Simulation summary

[PW91] ordered GaP0.5As0.5 (Pmc2_1, #26), (110) facet, d_slab = 3.4 Å: ionization potential = 5.51 eV
[LDA] brookite O2Ti, (010) facet, d_slab = 13.8 Å: ionization potential = 8.09 eV; vs measured: O2Ti (anatase, I41/amd): ionisation energy 7.3 eV (valence band maximum relative to vacuum)
[r2SCAN] AsCd (Pbca, #61), (001) facet, d_slab = 12.3 Å: ionization potential = 4.68 eV
[HSE06] ordered W0.75Mo0.25S2 (Cm, #8), isolated sheet, 2L (remark: doubtful): ionization potential = 5.64 eV
[r2SCAN] α-quartz SiO2 (P3221), (0001) surface, 5.5 Å film: ionization potential = 8.63 eV; vs measured: SiO2 (amorphous): ionisation energy 9.4 eV
[PBE] Al2As2GaP (Cm, #8), (010) facet, d_slab = 6.0 Å: ionization potential = 5.36 eV
[HSE06@PBE] α-PbO2-type GeO2 (Pbcn), (100) surface, 8.6 Å film: ionization potential = 9.75 eV
[HSE06] zinc-blende AlN, (110) facet, d_slab = 9.3 Å: ionization potential = 6.56 eV; vs measured: AlN (P63mc): ionisation energy 9.5 eV (air-exposed epitaxial film, unchanged after sputter and anneal, synchrotron ARUPS)
[r2SCAN] orthorhombic O3SrZr (Pnma, #62), (001) facet, d_slab = 5.8 Å: ionization potential = 5.57 eV
[r2SCAN] AlAsGa2P2 (P3m1, #156), (11-20) facet, d_slab = 5.9 Å: ionization potential = 5.64 eV
[r2SCAN] ordered CdS0.8Se0.2 (R3m, #160), (11-20) facet, d_slab = 4.2 Å: ionization potential = 6.16 eV
[PBEsol] Li2NbBiO6 (R-3), (11-20) surface, 7.8 Å film: ionization potential = 7.04 eV
[PBEsol] BiSbTe3, sheet: ionization potential = 5.18 eV
[PBE0] ordered Ge0.5Si0.5O2 (I4_1md, #109), (110) facet, d_slab = 4.3 Å: ionization potential = 10.34 eV
[PBEsol] GeO4Ti (Pmn2_1, #31), (100) facet, d_slab = 5.8 Å: ionization potential = 7.97 eV
[HSE06@PBE] PbZnPF (P4/nmm), (100) surface, 4.0 Å film: ionization potential = 4.96 eV
[PBEsol] ordered Ge0.75Sn0.25 (P-3m1, #164), (10-10) facet, d_slab = 14.4 Å, hydrogen termination: ionization potential = 4.20 eV
[LDA] hexagonal diamond Si (P6_3/mmc, #194), (11-20) facet, d_slab = 5.7 Å, hydrogen termination: ionization potential = 5.34 eV
[PBEsol] AsLi3 (Pm-3m, #221), (111) facet, d_slab = 4.5 Å: ionization potential = 4.15 eV
[BLYP+D3] SSeSn (P3m1, #156), isolated sheet, 2L: ionization potential = 6.17 eV
[HSE06@PBE] HfSe6Sn2 (C2/m, #12), isolated sheet, 2L: ionization potential = 6.27 eV
[PBE] CuO2Sr (Cmcm, #63), (001) facet, d_slab = 4.0 Å: ionization potential = 4.20 eV
[r2SCAN] CdTe3Zn2 (I-4m2, #119), (100) facet, d_slab = 8.8 Å: ionization potential = 5.44 eV
[PW91] As4BVZn2 (I-4, #82), (100) facet, d_slab = 5.3 Å: ionization potential = 4.76 eV